Calculations on Pd5PbP in P4/mmm with DFT-PBEsol yield an E_form of -0.44 eV/atom.

Calculations on AsSe in P21/c (-2% strain applied along the [010] axis) with HSE06+D3(BJ) yield a calculated minimum direct band gap of 2.110 eV.

With BEEF-vdW, we obtain for Mg3HgZn4Se8 in P3m1 (-2% (0001) biaxial strain) a volume of 25.5 Å3/atom.

Calculations on B7P4Sb3 in R3m with DFT-r2SCAN (remark: doubtful: the gap is so narrow that the bands may be inverted) yield a hole effective mass (harmonic mean over directions) of 0.302 m_e.

With DFT-PBEsol, we obtain for Cd3SeTe2 in I4/mmm a lowest optical phonon frequency at Γ (imaginary shown as negative) of 23.31 cm⁻¹.

With HSE06+D3, we obtain for OsO4 in I-42m (external pressure of 2 GPa) a lattice parameter along the a axis of 4.365 Å, a cell parameter along the c axis of 7.943 Å, a D_calc of 5.580 g cm⁻³, a nearest-neighbor distance averaged over all atoms of 1.700 Å, a min. O–1NN distance of 1.700 Å and a d_max from O to its first coordination shell of 1.700 Å. When OsO4 (C2/c) at ambient pressure is measured, the density is 4.91 g/cm³ (295 K).

Calculations on KAgO2 in Pmmm with HSE12 yield a calculated minimum direct band gap of 3.333 eV.

Calculations on B2ClBr5 in Pm with HSE06+D3 yield a calculated minimum direct band gap of 5.358 eV.

Calculations on Zr4NbC4 in I4/m with WC yield a calculated bandgap energy of 0.00 eV.

Calculations on YPt2B2C in I4/mmm (uniaxial ε_[001] = +2%, ε_⊥ = 0) with HISS+SOC yield a density of states within about 0.2 eV of the Fermi energy of 0.270 states/eV per atom.

With r2SCAN+rVV10, we obtain for C2H7N3S2 in P-1 an E_form of -0.03 eV/atom.

Calculations on β-tridymite SiO2 in P63/mmc (+0.75% shear strain between [11-20] and [0001]) with DFT-PBEsol yield an electron band mass of 0.58 m_e. Experiment gives SiO2 (amorphous) an electron mass of 0.5 m_e (film, tunnelling effective mass, thermally grown thin oxide, Fowler-Nordheim tunnelling).

With DFT-r2SCAN, we obtain for CsRbNa2Cd2O4 in C2 a min. Cd–1NN distance of 2.209 Å and a d_max from Cd to its first coordination shell of 2.255 Å.

Calculations on OsO3 in P6/mmm with HISS yield a volume of 9.9 Å3/atom.

With DFT-PBEsol, we obtain for Mo4CrMn3 in P4/mmm (+3% (001) biaxial strain, out-of-plane dimension fixed) a density of states within about 0.2 eV of the Fermi energy of 1.315 states/eV per atom, a spin polarization near the Fermi level of 47.49 %, a maximum site-projected spin moment of 1.136 μ_B, an energy relative to the unstrained structure of 36.94 meV atom⁻¹ and an average in-plane stress (tensile positive) of 13.33 GPa.

Calculations on NbCrPt14 in P-1 with DFT-HSE06 yield a density of states within about 0.4 eV of the Fermi energy of 0.670 states/eV per atom, a spin polarization near the Fermi level of 14.23 % and a maximum site-projected spin moment of 3.302 μ_B.